We ran DFT (r2SCAN) on the (101) surface of Fe2Pd3Au (P4/mmm) (outermost layer FePd, subsurface PdAu) and found that its electron work function is 4.51 eV.
When a H_i center in rhombohedral BS is calculated with r2SCAN+rVV10 with HSE06 band edges, the ε(0/+1) − Ev is 1.57 eV, the Ec − ε(0/+1) is 1.39 eV, the ε(-1/0) − Ev is 1.72 eV and the Ec − ε(-1/0) is 1.23 eV.
When the (110) surface of Sr4ZnIn3 (P4/mmm) (outermost layer Sr4ZnIn3, subsurface Sr4ZnIn3) is calculated with DFT (r2SCAN), the electron work function is 3.02 eV.
We ran hybrid DFT (HSE06) on the (010) surface of Ba(PF6)F (P-1) (outermost layer half a plane of F, subsurface F, from the bulk band edges) and found that its valence band maximum below the vacuum level is 9.88 eV.
We ran DFT (r2SCAN) on Cl_i diffusion in zircon-type HfSiO4 (I4_1/amd) (charge state -1) (remark: In r2SCAN a form with the displaced host atom further from the guest, or the host further rearranged, lies up to 0.6 eV below the lowest compact form) and found that its migration barrier height along [0 0 1] is 0.08 eV and its activation barrier for 3D migration (upper bound) is 0.25 eV.
When the (110) surface of diamond-cubic Ge (outermost layer Ge, subsurface Ge) is calculated with DFT (r2SCAN), the surface formation energy is 1.21 J/m2. Measurements on Ge (Fd-3m) find a surface energy of 1.06 J/m² ({111} implied).
When a random mixed crystal of Ga0.1Sc0.9TaO4 (P2/c) is calculated with DFT (r2SCAN), the ΔHf is -3.40 eV per atom.
We ran hybrid DFT (HSE06) on the (1-11) surface of C30H28CuN8O6S2 (P-1) (ending in H (out of C2H2) over H (out of CH), O, half a plane of C4H6, H, C (out of CH), H, H2N, C2H (out of C2H2) and C, from the bulk band edges) and found that its conduction band minimum below the vacuum level is 3.65 eV.